DFT results

## orthorhombic MoAlO4 (Cmmm)
DFT (r2SCAN) results
enthalpy of formation: -2.57 eV atom⁻¹

## chalcopyrite copper gallium ditelluride (I-42d)
AM05 results
remark: without LO-TO splitting
highest-frequency Γ mode without LO–TO splitting: 209 cm^-1

## ScF3 (R-3c)
hybrid DFT (HSE06) results
theoretical band gap Eg: 8.86 eV

## tetragonal Sc2AlN3 (I4/mmm), at 3 GPa
PET-MAD-S 1.6+D3(BJ) (machine-learned potential) results
lowest ω_opt(Γ) (< 0 if imaginary): 153.7 cm^-1

## NbRuAs (F-43m)
DFT (r2SCAN) results
lowest ω_opt(Γ) (< 0 if imaginary): 201.4 cm^-1
mean electronic dielectric constant ε∞: 19.93
direction-averaged lattice contribution to the thermal conductivity at 300 K: 38.10 W/m-K
Tr(κL)/3 at 300 K with zero isotopic mass variance: 40.15 W/m-K
long-wavelength refractive index n∞ averaged over polarisation directions: 4.464
birefringence n∥ − n⊥ relative to the optic axis: 0.000

## cubic RhPtAl2 (Fm-3m)
hybrid DFT (HSE06) results
density of states within about 0.2 eV of the Fermi energy: 0.529 states/eV per atom
mean Fermi speed: 5.982 10⁵ m/s

## orthorhombic LaMgZn2 (Amm2)
HSEsol results
theoretical band gap Eg: 0.00 eV
experiment: LaMgZn2 (phase not stated): band gap 0 eV (a metal, no gap)

## tetragonal HgAt2 (P42/nmc)
DFT-LDA results
lowest ω_opt(Γ) (< 0 if imaginary): 13.88 cm^-1

## MgCd3OTe3 (Pm)
DFT (PBEsol) results
enthalpy of formation: -0.58 eV atom⁻¹

## Ti4Ir (I4/m)
hybrid DFT (HSE06) results
remark: without LO-TO splitting
highest-frequency Γ mode without LO–TO splitting: 289 cm^-1

## rhombohedral BaLaTe2 (R-3m)
MS2 results
theoretical band gap Eg: 0.00 eV

## HfTi3Si2C6 (P3m1)
DFT (PBEsol) results
lowest ω_opt(Γ) (< 0 if imaginary): 29.69 cm^-1

## cubic TaNi2 (Fd-3m)
hybrid DFT (HSE06) results
enthalpy of formation: -0.06 eV atom⁻¹

## trigonal In2B2PSb3 (P3m1)
PET-MAD-S 1.6 (machine-learned potential) results
elastic tensor component C44: 26.33 GPa
ν_VRH: 0.284
hardness (Vickers, empirical estimate): 4.888 GPa
longitudinal acoustic velocity (polycrystalline average): 4.327 km/s
polycrystalline transverse sound velocity: 2.375 km/s
elastic Debye temperature θD: 275.5 K

## orthorhombic Al2B3N5 (Imm2)
PET-OMAD-S+D3(BJ) (machine-learned potential) results
direction-averaged lattice contribution to the thermal conductivity at 300 K: 109.8 W/m-K
Tr(κL)/3 at 300 K with zero isotopic mass variance: 113.8 W/m-K

## tetragonal Co4Ga3Ge (P4/mmm), -0.5% uniaxial strain along [110]
DFT (PBEsol) results
density of states within about 0.2 eV of the Fermi energy: 0.544 states/eV per atom
near-EF spin polarization: 30.18 %
largest atomic spin magnetic moment: 0.578 μ_B
E_strain: 0.198 meV/atom
axial stress under uniaxial loading (tensile positive): -0.926 GPa